Simulation summary

SrGeF6 in Fm-3m, No. 225, (1 1 0) surface, 14.9 Å film; r2SCAN-L (remark: doubtful: it includes the strain energy of another functional's geometry); γ_surf 0.59 J m-2
NaSmTe2 in R-3m, No. 166, (11-20) surface, 4.5 Å film; PET-OMat-S (machine-learned potential); γ_surf 0.37 J m-2
WSb2S in C2/m, No. 12, (0 1 0) surface, 4.8 Å film; DFT (r2SCAN); γ_surf 0.82 J m-2
SrTe3 in P-421m, (100) surface, 7.8 Å film; HISS (remark: doubtful: it includes the strain energy of another functional's geometry); γ_surf 0.06 J m-2
Ca2MgPd2 in Immm, No. 71, (0 1 0) surface, 11.7 Å film; hybrid DFT (HSE06) (remark: doubtful: it includes the strain energy of another functional's geometry); γ_surf 0.93 J m-2
HfZr2Ti2N5 in Immm, No. 71, (0 1 0) surface, 8.9 Å film; PET-OMat-S (machine-learned potential); γ_surf 1.11 J m-2
Ti4CuZn in P4/mmm, (110) surface, 4.1 Å film; hybrid DFT (HSE06) (remark: doubtful: it includes the strain energy of another functional's geometry); γ_surf 2.02 J m-2
RuIr in P-3m1, No. 164, (10-10) surface, 4.7 Å film; WC (remark: doubtful: it includes the strain energy of another functional's geometry); γ_surf 2.94 J m-2
LaFeCN in P4/nmm, No. 129, (1 0 0) surface, 9.0 Å film; hybrid DFT (HSE06) (remark: doubtful: it includes the strain energy of another functional's geometry); γ_surf 1.74 J m-2
LiSrP in P-6m2, (11-20) surface, 8.5 Å film; DFT (LDA) (remark: doubtful: it includes the strain energy of another functional's geometry); γ_surf 0.89 J m-2
CrGe2 in Pnma, No. 62, (0 0 1) surface, 4.1 Å film; DFT-PBEsol; γ_surf 1.87 J m-2
Li2PtF6 in P42/mnm, (100) surface, 9.3 Å film; optB86b-vdW (remark: doubtful: it includes the strain energy of another functional's geometry); γ_surf 1.34 J m-2
In3Al2PSb4 in R3m, (11-20) surface, 8.8 Å film; PBEsol+D3 (remark: doubtful: it includes the strain energy of another functional's geometry); γ_surf 0.65 J m-2
ZrTiPt2Si2 in Pmc2_1, No. 26, (0 1 0) surface, 14.9 Å film; rev-vdW-DF2 (remark: doubtful: it includes the strain energy of another functional's geometry); γ_surf 2.50 J m-2
TaRu3Ge2 in P4/mmm, No. 123, (1 0 1) surface, 11.4 Å film; HSE12 (remark: doubtful: it includes the strain energy of another functional's geometry); γ_surf 1.96 J m-2
BaSrTe2 in R3m, No. 160, (11-20) surface, 4.7 Å film; PBEsol+D3(BJ) (remark: doubtful: it includes the strain energy of another functional's geometry); γ_surf 0.70 J m-2
Sc2CuGe2 in C2/m, No. 12, (0 1 0) surface, 6.0 Å film; DFT (r2SCAN); γ_surf 1.65 J m-2
UBi2O6 in P-3m1, (11-20) surface, 3.9 Å film; r2SCAN+D4 (remark: doubtful: it includes the strain energy of another functional's geometry); γ_surf 0.41 J m-2
Fe2PtPd in P4/mmm, No. 123, (1 1 0) surface, 5.7 Å film; HISS (remark: doubtful: it includes the strain energy of another functional's geometry); γ_surf 1.63 J m-2
LaPd4Sn2 in I4/mcm, No. 140, (1 0 1) surface, 8.8 Å film; hybrid DFT (HSE06) (remark: doubtful: it includes the strain energy of another functional's geometry); γ_surf 1.19 J m-2
CdHg3Te4 in R3m, No. 160, (11-20) surface, 6.9 Å film; DFT (r2SCAN); γ_surf 0.20 J m-2
Ba2AuCu in Amm2, No. 38, (0 1 0) surface, 9.1 Å film; HISS (remark: doubtful: it includes the strain energy of another functional's geometry); γ_surf 0.51 J m-2
SrO2 in C2/c, No. 15, (0 1 0) surface, 3.8 Å film; DFT-PBEsol; γ_surf 0.78 J m-2
Ta4TiC5 in Immm, No. 71, (0 1 0) surface, 8.8 Å film; DFT-PBEsol; γ_surf 1.83 J m-2